HoSF (P4/nmm), (100) surface, 3.7 Å film
functional: SevenNet-0 (machine-learned potential)
specific surface energy: 0.41 J/m^2

SnSeTe (Pnma), (010) surface, 4.0 Å film
functional: MS-B86bl
remark: doubtful: it includes the strain energy of another functional's geometry
specific surface energy: 0.16 J/m^2

InRhO3 perovskite, (1 0 0) facet, 5.4 Å thick film
functional: r²SCAN
specific surface energy: 1.73 J/m^2

Y2SiS (I41/amd, no. 141), (1 1 0) facet, 9.9 Å thick film
functional: r²SCAN
specific surface energy: 1.47 J/m^2

Ni5Al3 (Pbam), (100) surface, 9.9 Å film
functional: MEAM (force field)
specific surface energy: 1.91 J/m^2

Rb2TeCl2Br4 (I4/m, no. 87), (1 0 1) facet, 6.1 Å thick film
functional: rev-vdW-DF2
remark: doubtful: it includes the strain energy of another functional's geometry
specific surface energy: 0.14 J/m^2

TiNiP (Pnma, no. 62), (0 0 1) facet, 10.3 Å thick film
functional: GGA-PBEsol
specific surface energy: 2.50 J/m^2

lithia (Li2O) (Fm-3m, no. 225), (3 1 1) facet, 9.7 Å thick film
functional: HISS
remark: doubtful: it includes the strain energy of another functional's geometry
specific surface energy: 1.66 J/m^2

Ga5N2P2As (Imm2, no. 44), (1 0 0) facet, 5.5 Å thick film
functional: GAM
remark: doubtful: it includes the strain energy of another functional's geometry
specific surface energy: 0.74 J/m^2

K2HgTe2 (C2/m, no. 12), (0 1 0) facet, 14.1 Å thick film
functional: r2SCAN+D3(BJ)-ATM
specific surface energy: 0.19 J/m^2

MoFe4 (I4/m, no. 87), (1 0 0) facet, 9.6 Å thick film
functional: r²SCAN
remark: doubtful
specific surface energy: 2.71 J/m^2

ScPdAuAg (I-4m2, no. 119), (1 0 0) facet, 6.0 Å thick film
functional: HSE
remark: doubtful: it includes the strain energy of another functional's geometry
specific surface energy: 1.38 J/m^2

Sc3HfCu2 (P4mm, no. 99), (1 1 0) facet, 9.0 Å thick film
functional: r²SCAN
remark: doubtful
specific surface energy: 1.35 J/m^2

Zr2Pt2GaBi (I-42d), (110) surface, 8.9 Å film
functional: GGA-PBEsol
specific surface energy: 1.70 J/m^2

Sr2HgAsSb (Cmc21, no. 36), (1 1 0) facet, 8.8 Å thick film
functional: r²SCAN
specific surface energy: 0.73 J/m^2

CuGeAsS (R3m, no. 160), (11-20) facet, 5.7 Å thick film
functional: SevenNet-0 (machine-learned potential)
specific surface energy: 0.34 J/m^2

U2Ni2Sn (P4/mbm), (100) surface, 13.3 Å film
functional: BEEF-vdW
remark: doubtful: it includes the strain energy of another functional's geometry
specific surface energy: 1.67 J/m^2

LaIr2GeSi (I4mm), (100) surface, 4.1 Å film
functional: r²SCAN
specific surface energy: 1.70 J/m^2

La3RhIn3Sn2 (P-62m, no. 189), (10-10) facet, 19.9 Å thick film
functional: r2SCAN+SOC
remark: doubtful: it includes the strain energy of another functional's geometry
specific surface energy: 0.78 J/m^2

AgInZrTe3 (P21/m, no. 11), (0 1 0) facet, 8.2 Å thick film
functional: GGA-PBEsol
specific surface energy: 0.44 J/m^2

Y2CuGa (Fm-3m, no. 225), (1 1 0) facet, 7.4 Å thick film
functional: mBEEF
remark: doubtful: it includes the strain energy of another functional's geometry
specific surface energy: 1.09 J/m^2

bismuth indate (BiInO3) (Pnma, no. 62), (0 0 1) facet, 11.2 Å thick film
functional: r2SCAN+rVV10
specific surface energy: 1.07 J/m^2

InAl3N2P2 (P3m1, no. 156), (11-20) facet, 5.3 Å thick film
functional: GGA-PBEsol
specific surface energy: 0.56 J/m^2

Pd3AuCu (C2/c), (001) surface, 6.7 Å film
functional: r²SCAN
specific surface energy: 1.40 J/m^2

Y3RuGa3Ge2 (P-62m, no. 189), (10-10) facet, 11.9 Å thick film
functional: PET-OMAD-S (machine-learned potential)
specific surface energy: 1.21 J/m^2

TiAu2Al (P4/mmm), (110) surface, 8.6 Å film
functional: GGA-PBEsol
specific surface energy: 1.29 J/m^2

K2Pd3Se4 (Fmmm, no. 69), (1 1 0) facet, 8.2 Å thick film
functional: GGA-PBEsol
specific surface energy: 0.78 J/m^2

TiPd2Au4 (C2/m, no. 12), (1 0 0) facet, 9.0 Å thick film
functional: mBEEF
remark: doubtful: it includes the strain energy of another functional's geometry
specific surface energy: 1.30 J/m^2

Au2Ag3 (C2/m), (001) surface, 13.6 Å film
functional: MS1
remark: doubtful: it includes the strain energy of another functional's geometry
specific surface energy: 1.04 J/m^2

GaAlSb2 (I-42d, no. 122), (1 1 0) facet, 17.4 Å thick film
functional: HSE
specific surface energy: 0.59 J/m^2

NaSrAs (F-43m), (110) surface, 7.6 Å film
functional: HSE
specific surface energy: 0.56 J/m^2

AcZnAsO (P4/nmm, no. 129), (1 0 1) facet, 7.6 Å thick film
functional: HSE
specific surface energy: 0.76 J/m^2